[HSE06@PBE] SnSe, isolated sheet: calculated VBM–CBM gap = 1.15 eV
[DFT (PBEsol)] PdIrGe (space group Pm): volume per atom = 14.8 Å^3/atom
[r2SCAN meta-GGA] Sn2Ge4Te3Se3 (space group Cm): hole eff. mass (directional harmonic avg.) = 0.060 m_0
[DFT (PBE)] ordered Cd0.2Zn0.8S0.8Te0.2 (space group R3m), (11-20) face, 8.0 Å thick layer: mean distance to the closest neighbouring atom = 2.357 angstrom, film thickness (nucleus to nucleus) = 7.191 angstrom, minimum nearest-neighbour distance = 2.261 angstrom
[PET-OMat-S (machine-learned potential)] ordered AlAs0.8Sb0.2 (space group R3m), Si at the Al position (Si_{Al}) (site 1 of 5), 1 out of 20: substitution energy E_sub = 1.41 eV
[HSEsol] Al4Ga2Se3S3, isolated sheet (remark: doubtful: it includes the strain energy of another functional's geometry): mixing enthalpy ΔH_mix with respect to Ga2SeS and Al2SeS in the same 2D structure = 0.692 meV atom⁻¹
[LDA (VWN)] YHg (space group Pm-3m), (110) face, 15.6 Å thick layer (remark: doubtful): DOS within ~0.2 eV of EF = 1.160 states/eV per atom
[DFT (PBE)] FeSi-type CrSi, (001) face, 9.2 Å thick layer (remark: doubtful): magnetization M = 0.31 Bohr magnetons per atom